Calculated properties

r²SCAN gives a thin (100)-oriented layer of YbCuSb$_{2}$ (around 13 Å in thickness) a WF of 4.1 eV. LDA predicts that the (010) Y$_{6}$ZnSe$_{5}$ surface (C2/m, no. 12) (d$_{slab}$ = 12.1 Å) has a WF of 3.1 eV. r²SCAN gives the (110) MgGa$_{2}$ surface (I4/mmm, no. 139) (d$_{slab}$ = 8.6 Å) (remark: doubtful) a WF of 3.8 eV. PBEsol gives the (11$\bar{2}$0) CdBiSb surface (P3m1, no. 156) (d$_{slab}$ = 10.6 Å) a WF of 4.3 eV.